Calculated properties

[PBEsol at r2SCAN's lattice] cubic diamond (C), H interstitial adjacent to Sn on a lattice site (H_i–Sn_C), charge +1, nearly C3v symmetry, local vibrational mode: the 2nd highest of 2, a bend or wag of H across its bond to C, 2-fold degenerate: harmonic frequency = 1486 1/cm
[r2SCAN+rVV10] clean (110) surface of molybdenum, band of the rock of CH3 bonded to Al (mixed with the Al-C stretch of CH3 bonded to Al; the higher in wavenumber of 2 such; one mode per cell) at the reacting site after the step AlMe2(OiPr) → AlMe(OiPr)* + Me*, 1.1 nm² cell (remark: such values missed their lab check in r2SCAN+rVV10; the product may have lower forms): harmonic vibrational frequency = 668 1/cm